Formula  Case  Theory  Remark  Result
an O vacancy holding one H in amorphous InGaZnO4  mean over 3 sites with 1 In + 2 Ga + 1 Zn around the site  HSE06  a learned potential made the glass; not checked against measurements; leaves out levels buried in the valence band; some of its traps are shallow in r2SCAN, and may ionise in a larger cell  filled Kohn-Sham defect level relative to the conduction band minimum, charge -1 -0.62 eV
clean Ru(0001)  reaction Hf(OtBu)4 → Hf(OtBu)3* + OtBu* (Hf(OtBu)4 = tetrakis(tert-butoxo)hafnium) at a full inhibitor layer of 3-hexyne (bound by hexyne → C6H9* + ½ H2; 3.2 per nm²), cell footprint 1.57 nm²  rev-vdW-DF2//r2SCAN+rVV10  not checked against measurements; from a constrained structure, not a true saddle; the inhibitors move aside, over an unknown barrier  apparent activation energy relative to the separated reactants 4.78 eV; E<sub>a</sub> from the adsorbed state 5.63 eV; transition-state destabilization by the inhibitor (positive if raised), inhibited minus uninhibited surface at their respective best sites 6.44 eV
alpha-quartz SiO<sub>2</sub>  interstitial Fe atom (Fe<sub>i</sub>), charge +1, spin 3/2, about C2 symmetry, nucleus: O with 2 Si at 1.65 Å and 1 Fe at 2.11 Å, 2.11 Å from the atom with the most spin, mean of 2 alike  r2SCAN on HSE06 geometries  -  ¹⁷O quadrupolar coupling constant C<sub>Q</sub> -4.75 MHz; N↑ − N↓ in the atom's Voronoi cell 0.033 electrons
atomic H on the stepped Mo(321) surface  the most weakly bound atom of an adsorbed layer of 10.8 H atoms/nm² (6 per cell), with the others left on the surface, most stable site  rev-vdW-DF2  -  largest atomic displacement in the host lattice caused by all the cell's hydrogen atoms together 0.13 Å; lattice distortion energy of the host per cell, induced by all H atoms together 0.26 eV
Ga<sub>2</sub>O<sub>3</sub> (amorphous)  O atom (bonded to 3 Ga; 2.93 Å from the defect) at an O vacancy holding one H (charge +1; as H on metal; the missing O was bonded to 3 Ga; nearest metals Ga at 1.8 Å, Ga at 2.0 Å, Ga at 2.3 Å, Ga at 3.1 Å and Ga at 3.2 Å)  HSE06 on r2SCAN geometries  such values missed their lab check; a learned potential made the glass  ¹⁷O quadrupole coupling constant (C_Q) 6.45 MHz
*Al(CH<sub>3</sub>)BrCl → *Al(CH<sub>3</sub>)Cl + *Br on the Al/Sc-terminated Al<sub>3</sub>Sc(111) facet  -  r2SCAN+rVV10//rev-vdW-DF2  this method puts whole depositions too far uphill  ΔE of reaction with adsorbates at infinite separation -0.22 eV
N<sub>2</sub> on clean Si(100)-p(2×2) with buckled dimers  non-dissociative adsorption, θ = 0.85 nm⁻²  r2SCAN+rVV10  -  shortest N_ads–Si_surf bond distance 1.90 Å; largest N-N bond length change upon adsorption 0.013 Å
polar o-phase (Pca21) HfO<sub>2</sub> (100) film with 8 layers of metal ions and vacuum on both sides  polarization axis c, lattice free to relax in plane, areas based on the as-cleaved geometry, adsorbate-free  one-shot HSE06 on r2SCAN+rVV10 orbitals and geometries  this method missed its lab check; the k-mesh can miss a band edge  bulk-referenced ionization potential (average of the two surfaces) 9.01 eV
clean TiN(100)  (1-ethyl-1,4-cyclohexadiene)(ethylbenzene)ruthenium adsorbed on a full inhibitor layer of 3-hexyne (bound by hexyne → C6H9* + ½ H2; 2.8 per nm²), less one molecule per cell,, cell footprint 1.78 nm²  transition-state theory on optB88-vdW//r2SCAN+rVV10  not checked against measurements; with estimated vibrations  Arrhenius E<sub>a</sub> for molecular desorption at 250 °C 1.11 eV; base-10 logarithm of the rate constant for desorption of the intact molecule in s⁻¹ at 150 °C 5.9; base-10 logarithm of the rate constant for desorption of the intact molecule in s⁻¹ at 250 °C 8.4; base-10 logarithm of the rate constant for desorption of the intact molecule in s⁻¹ at 350 °C 10.1
silicon-rich amorphous SiN:H network in which H makes up 13% of the atoms (Si<sub>52</sub>N<sub>56</sub>H<sub>16</sub> cell)  reaction Si-N + HF → Si-F + H-N of one molecule with one Si-N bond, for the bond with the lowest-lying transition state identified  r2SCAN+rVV10  barely checked against measurements; the glass is a bond-switching model; probably about 0.2 eV too low, to judge by coupled cluster on molecules; the molecule may have easier ways to react; the attacked bond doesn't fully break  activation energy E<sub>a</sub> from the lowest-energy pre-reaction state at the bond 0.43 eV
single Li impurity atom in fluorosilicate glass (FSG) (SiOF) with 7% F  charge state q = +1, arithmetic mean over cells  DD-PBE0 on r2SCAN geometries  not checked against measurements; the glass is a bond-switching model  barrier for 10 Å migration out of its deepest site 0.70 eV
pair of neutral B and As atoms in vacuum  lowest state found, referenced to the free atoms  scalar-relativistic PBE0  not checked against measurements  V(r = 0.1 Å) 11469.4 eV; V(r = 0.125 Å) 7941.3 eV; V(r = 0.15 Å) 5733.9 eV; V(r = 0.2 Å) 3257.8 eV; V(r = 0.25 Å) 2032.9 eV; V(r = 0.3 Å) 1369.5 eV
gas-phase dissociative electron attachment e⁻ + AlH(SMe) → Al(SMe)⁻ + H  -  CCSD(T)//ωB97X-D3(BJ)  not checked against measurements  0 K thermochemical limit for the reaction 1.41 eV
O on N's site in a stack of amorphous HfO2 between TiN(111) electrodes with 5.2 more O per nm²  1.1 Å inside the electrode from interface 1, at a site bonded to 6 Ti, 8.6×10¹³ per cm²  HSE06  one site in one model; run without spin  net Bader charge of the O atom -1.52 e
Ru interstitial in a-Ta<sub>75</sub>Si<sub>25</sub>  atom relaxed after insertion at the largest voids, unweighted mean over sites  r2SCAN  not checked against measurements; a learned potential made the glass  heat of solution relative to bulk Ru 0.30 eV
amorphous indium gallium zinc oxide with an atomic ratio of In:Ga:Zn = 3:1:1  In atom (bonded to 5 O; to 6 O without the defect; 2.63 Å from the defect) at an O vacancy (charge 0; the missing O was bonded to 3 In and 1 Ga; nearest metals In at 1.7 Å, Ga at 1.7 Å, In at 2.6 Å, In at 2.8 Å and In at 3.5 Å)  LAK on r2SCAN geometries  such values missed their lab check, which had only other elements; a learned potential made the glass  C_Q (e²qQ/h) of ¹¹⁵In -275 MHz
CuAu-ordered Ga<sub>0.5</sub>Al<sub>0.5</sub>As  Ge replacing Ga (GeGa), ordered phase of the alloy  HSE06  not converged with the cell's size; this method missed its lab check  ε(+1/0) − E<sub>v</sub> 1.67 eV; E<sub>c</sub> − ε(+1/0) 0.18 eV